Computed values

## RbBiO$_2$ [C2/c]
DFT-HSE06 results
V/N: 22 Å³/atom

## L11 PtCu [R-3m]
RPBE results
energy of adsorption of CO (GGA-RPBE): -0.95 eV
energy of adsorption of COOH (GGA-RPBE): -0.30 eV
CO adsorption energy minus COOH adsorption energy using the RPBE functional: -0.65 eV

## CdAs2O6 [P-31m]
DFT-r2SCAN results
ρ$_{calc}$: 5.97 g/cc
energy relative to competing phases: -65 meV per atom
cohesive energy: 4.06 eV atom⁻¹

## CaYO$_2$ [R-3m]
DFT-r2SCAN results
elastic shear modulus: 32 GPa
Young's modulus: 85 GPa

## Ni$_2$Si$_3$ [P6$_3$/mmc], (10-13) facet, slab: large
RPBE results
E$_{ad}$ of H using RPBE: -0.41 eV
energy of adsorption of CO (GGA-RPBE): -0.97 eV
ΔE(*H) − ΔE(*CO) (GGA-RPBE): 0.56 eV

## Sr4NiPd3B4N4 [P-42m]
DFT-r2SCAN results
elastic shear modulus: 58 GPa
Young's modulus: 148 GPa

## Sr₃AsBr₃ [Pm-3m]
DFT-r2SCAN results
bulk elastic modulus: 32 GPa

## LiMn$_2$As [P-4m2]
DFT-r2SCAN results
remark: the magnetic order is undecided
largest local moment: 3.88 μ_B
magnetization: 0.73 T
absolute value of the spin polarization at E$_F$: 13 %